Computed values

Task: estimate the HSE06 on r2SCAN geometries result for an O atom (bonded to 1 In and 3 Zn at 1.95 to 2.14 Å) in amorphous In-Zn mixed oxide with a molar In-to-Zn ratio of 1:1 (defect-free quenched configuration #7) (remark: such values missed their lab check; a learned potential made the glass).
Answer: ¹⁷O quadrupolar coupling constant C_Q -3.16 MHz

Q: What does LAK on r2SCAN geometries give for an O atom (bonded to 1 Ga and 2 Zn; 2.91 Å from the defect) at an O vacancy (charge 0; the missing O was bonded to 2 Ga and 1 Zn; nearest metals Ga at 1.6 Å, Zn at 1.8 Å, Ga at 2.3 Å, Ga at 2.5 Å and Zn at 3.4 Å) in amorphous Ga-Zn mixed oxide with a molar Ga-to-Zn ratio of 2:1 (remark: such values missed their lab check; a learned potential made the glass; the sign means little, as η is near 1)?
A: The ¹⁷O quadrupolar coupling constant C_Q is -3.95 MHz.

Task: estimate the DFT (r2SCAN) result for a helium interstitial (He_i) in rhodium aluminide (#221) (most favorable position, He surrounded by 1 Al and 1 Rh atoms).
Answer: He LVM energy (lowest of 3 modes, fixed host) 55 meV, ħω_2 of He in the frozen host (ω1 ≤ ω2 ≤ ω3) 55 meV and highest vibrational mode energy ħω of He (host atoms fixed) 136 meV

Task: estimate the PBEsol on r2SCAN+rVV10 geometries result for a SrTiO3-based perovskite alloy with 4 Ca on the Sr sublattice and 4 Zr on the Ti sublattice per 8 formula units (single quasirandom supercell with P1 symmetry at zero stress, pseudocubic axes a, b, c from shortest to longest) (remark: not checked against measurements).
Answer: mean Born dynamical charge of titanium in the a direction 6.40 e, average Born effective charge of Ti along the b axis 6.01 e, site-averaged BEC of Ti along c 5.96 e, mean Born dynamical charge of zirconium in the a direction 6.15 e, average Born effective charge of Zr along the b axis 6.16 e and site-averaged BEC of Zr along c 6.13 e

Q: What does harmonic transition-state theory on RPBE//rev-vdW-DF2 give for the splitting of AlH(CH3)2* into AlH(CH3)* and CH3* on the aluminum-terminated (110) face of Al3Ti already carrying 10.0 adsorbed chlorine atoms per square nanometer (simulation cell of 1.4 nm² in the surface plane) (remark: the surface itself rearranges; an adsorbed state may be short-lived; the layer has a lower arrangement that the search missed; may include a further rebuilding of the surface; only an estimate, as no saddle converged)?
A: The log10 of the rate constant of the forward reaction in s⁻¹ at 200 °C is -3.9, the log10 of the rate constant of the forward reaction in s⁻¹ at 300 °C is -1.3 and the log10 of the rate constant of the forward reaction in s⁻¹ at 400 °C is 0.5.

Task: estimate the DD-r2SCAN result for nitrogen incorporated on the sulfur sublattice (NS) in zincblende zinc(II) sulfide (#216) (net spin moment: 1 μB for charge 0, 0 μB for charge -1) (remark: such values missed their lab check).
Answer: vertical photoluminescence energy for electron capture at charge 0 1.43 eV and vertical excitation energy from the VBM to the defect level, initial charge state 0 2.51 eV

Q: What does HSE06 on r2SCAN geometries give for an In atom (bonded to 6 O at 2.09 to 2.52 Å) in amorphous In-Ga mixed oxide with a molar In-to-Ga ratio of 1:5 (defect-free quenched configuration #5) (remark: such values missed their lab check, which had only other elements; a learned potential made the glass)?
A: The QCC C_Q for In-115 is 254 MHz.

Task: estimate the DD-PBE0 on HSE06 geometries result for lithium incorporated on the zirconium sublattice (LiZr) in baddeleyite (zirconium oxide) (charge -2, spin 1/2, about C1 symmetry, nucleus: Zr with 7 O at 2.05 to 2.27 Å, 4.77 Å from the atom with the most spin) (remark: this charge is never the stable one).
Answer: quadrupole interaction constant eQV_zz/h for zirconium-91 -25.7 MHz and atomic spin population (Voronoi partitioning) 0.001 electrons

Q: What does DFT (r2SCAN) give for the silicon–vacancy complex (SiIn–VGa) in CuAu-I ordered In0.5Ga0.5As (#115) (In and Ga in alternate (001) planes (the real alloy is mostly random), charge -2, C1 symmetry, local vibrational mode: the highest of 3)?
A: The ω_harm is 376 1/cm, the ω_harm (64-site cell, 1 k-point) is 384 1/cm and the wavenumber ν̃ in the harmonic approximation (Si-30 replacing Si-28 on the defect's Si site) is 365 1/cm.

Q: What does RPBE//rev-vdW-DF2 give for dmap release from adsorbed Al(dmap)(CH3)2, Al(dmap)(CH3)2* → Al(CH3)2* + dmap*, on Al-terminated Ni2Al3(10-11) (dmap: 1-dimethylamino-2-propoxide) (remark: the barrier may be too low, as DFT didn't follow the whole path; DFT didn't follow the whole path)?
A: The reaction barrier measured from the adsorbed reactant is 0.46 eV and the Ea,app (from the gas-phase reactant) is 0.19 eV.

Q: What does DFT (PBEsol) give for a substitutional manganese dopant (MnGe) in germanium (charge state 0, 3 unpaired spins) (remark: from a small supercell, whose images affect the defect strongly)?
A: The Mn-Ge bond length (3 nearest Ge atoms) is 2.40 angstrom and the Mn–Ge distance (4th nearest Ge atom) is 2.42 angstrom.

Task: estimate the rev-vdW-DF2 result for the reaction Ni(CH2CHCH2)2(g) + 14/15 Si3H8(g) → NiSi2(s) + 4/5 SiH3CH2CHCH2(g) + 9/5 C2H4(g) + 29/15 H2(g), per Ni(CH2CHCH2)2 consumed (remark: this method missed its lab check, putting depositions too far uphill).
Answer: ΔE_elec of reaction -2.23 eV, reaction Gibbs energy at 200 °C with all gaseous species at partial pressures of 1 bar -3.70 eV, reaction Gibbs energy at 300 °C with all gaseous species at partial pressures of 1 bar -4.00 eV and reaction Gibbs energy at 400 °C with all gaseous species at partial pressures of 1 bar -4.30 eV

Q: What does HISS give for a Ga DB (N_3 back-bonds) with added O, SiO2 on polar Al0.25Ga0.75N, near-interface (in the Al0.25Ga0.75N layer, 0.6 Å from its metal-polar (0001) boundary with SiO2 (interface 1)) (remark: one site in one model; the site was built around H, so may be tight; a lower structure may be missing; the passivant also bonds to other atoms; not checked against measurements)?
A: The passivation reaction energy Er (products minus reactants) using O2 molecules as the reference, with the Fermi level halfway between the Al0.25Ga0.75N band edges is -1.03 eV and the passivation reaction energy (negative if exothermic) from H2O, releasing H2 (Fermi level at mid-gap of Al0.25Ga0.75N) is 1.73 eV.

Q: What does PBE0-D3(BJ) on r2SCAN+rVV10 geometries give for the reaction Si-N + CH3OH → Si-OCH3 + H-N of one molecule with one Si-N bond in amorphous SiOCN containing 11 atomic percent hydrogen (modeled as Si40O40N18C10H14) (one typical scissile bond of 1.78 Å, first coordination shell of the attacked Si: 1 O, 2 N, 1 C, of the leaving N: 3 Si at 109° and 126° from the bond) (remark: not checked against measurements; the glass is a bond-switching model)?
A: The energy of the pre-reaction complex relative to the gas-phase molecule and the bare glass is -0.17 eV.

Q: What does ωB97M-V/SMD//B3LYP-D4 give for the aqueous cleavage of the Ge-O bond of GeH2(GeH3)-OH (a cluster model of germanium) by OH⁻ (3 further explicit waters, etchant at 1 mol/L, associative path) (remark: this method missed its lab check)?
A: The Eel(reactant complex) − Eel(separated reactants) is -44.7 kJ mol⁻¹, the E_elec rel. to isolated reactants (TS1, Ge-O formation/H transfer) is -16.2 kJ mol⁻¹, the relative electronic energy of the adduct intermediate (separated reactants set to zero) is -39.1 kJ mol⁻¹, the electronic energy of TS2 (Ge-O bond cleavage and H transfer) relative to the separated reactants is -17.4 kJ mol⁻¹ and the Eel(product complex) − Eel(separated reactants) is -44.7 kJ mol⁻¹.

Q: What does r2SCAN+rVV10 give for a gain peak (mostly the Ge-H stretch of GeH bonded to Ge and two Si) in the infrared difference spectrum (after less before, reacting groups only, field normal to the surface, 20 cm-1 line width) of the step SnH4(g) → SnH3* + H* (at the two atoms of one dimer (bare Ge and bare Ge)) on otherwise H-terminated Si(001)-2×1 (lateral cell size 2.4 nm²) (remark: not checked against measurements; the product may have lower forms)?
A: The IR intensity gained per cell (single-line equivalent at equal height) is 22 km/mol.